DFT results

HSE06 on r2SCAN geometries gives an O atom (bonded to 3 Ga; 2.48 Å from the defect) at interstitial H (charge -1; as H on metal; nearest metals Ga at 1.6 Å, Ga at 2.0 Å, Ga at 2.4 Å, In at 3.1 Å and Ga at 3.2 Å) in indium gallium oxide (amorphous, 1 In per 5 Ga) (remark: such values missed their lab check; a learned potential made the glass; usually not the lowest form at this charge; the sign means little, as η is near 1) a C_Q(¹⁷O) of 3.73 MHz.

HSE06 on r2SCAN geometries gives an O atom (neighbours In at 2.06 Å (which has 5 O), In at 2.13 Å (6 O), In at 2.15 Å (5 O); 2.97 Å from the defect) at an O vacancy (charge +2; the missing O was bonded to 1 In and 2 Ga; nearest metals In at 2.1 Å, Ga at 2.6 Å, Ga at 2.7 Å, Zn at 3.2 Å and In at 3.3 Å) in amorphous multicomponent oxide with In, Ga and Zn cations in a mole ratio of 2:1:1 (remark: such values missed their lab check; a learned potential made the glass; the sign means little, as η is near 1) a C_Q(¹⁷O) of 5.67 MHz and an EFG asymmetry parameter η of 0.95.

HSE06 on r2SCAN geometries predicts that an O atom (bonded to 2 In and 2 Ga; 3.76 Å from the defect) at an O vacancy (charge +2; the missing O was bonded to 2 In, 1 Ga and 1 Zn; nearest metals Zn at 2.2 Å, In at 2.5 Å, In at 2.6 Å, Ga at 3.0 Å and Ga at 3.3 Å) in low-density a-InGaZnO4 model with ρ = 5.53 g·cm⁻³ (remark: such values missed their lab check; a learned potential made the glass; includes a lasting rearrangement of the glass) has a C_Q(¹⁷O) of -2.60 MHz.

r²SCAN gives an O atom (bonded to 2 In, 1 Ga and 1 Zn; 2.98 Å from the defect) at an O vacancy holding one H (charge +1; as H on metal; the missing O was bonded to 1 In and 3 Zn; nearest metals Zn at 1.9 Å, Zn at 1.9 Å, Zn at 1.9 Å, In at 2.4 Å and Zn at 3.4 Å) in amorphous multicomponent oxide with In, Ga and Zn cations in a mole ratio of 1:1:4 (remark: such values missed their lab check; a learned potential made the glass) a C_Q(¹⁷O) of 2.14 MHz and an EFG asymmetry parameter η of 0.86.

LAK on r2SCAN geometries gives an O atom (bonded to 2 In, 1 Ga and 1 Zn; 2.52 Å from the defect) at interstitial H (charge -1; as H on metal; nearest metals In at 1.8 Å, In at 1.9 Å, Ga at 2.7 Å, Ga at 3.2 Å and In at 3.4 Å) in amorphous multicomponent oxide with In, Ga and Zn cations in a mole ratio of 2:2:1 (remark: such values missed their lab check; a learned potential made the glass; usually not the lowest form at this charge) a C_Q(¹⁷O) of -2.00 MHz.

LAK on r2SCAN geometries gives an O atom (bonded to 2 Ga and 1 Zn; 3.53 Å from the defect) at interstitial H (charge +1; as a hydroxyl; nearest metals Ga at 2.4 Å, Zn at 2.5 Å, Ga at 2.9 Å, In at 3.0 Å and In at 3.0 Å) in amorphous multicomponent oxide with In, Ga and Zn cations in a mole ratio of 1:3:2 (remark: such values missed their lab check; a learned potential made the glass) a C_Q(¹⁷O) of 5.62 MHz.

r²SCAN gives an O atom (bonded to 2 In and 2 Zn at 1.98 to 2.34 Å) in amorphous multicomponent oxide with In, Ga and Zn cations in a mole ratio of 3:1:2 (defect-free, melt-quenched sample 4) (remark: such values missed their lab check; a learned potential made the glass) a C_Q(¹⁷O) of -3.23 MHz and an EFG asymmetry parameter η of 0.51.

r²SCAN predicts that an O atom (bonded to 1 In, 1 Ga and 1 Zn at 1.82 to 2.16 Å) in amorphous multicomponent oxide with In, Ga and Zn cations in a mole ratio of 5:1:3 (defect-free, melt-quenched sample 1) (remark: such values missed their lab check; a learned potential made the glass) has a C_Q(¹⁷O) of 5.48 MHz and an EFG asymmetry parameter η of 0.82.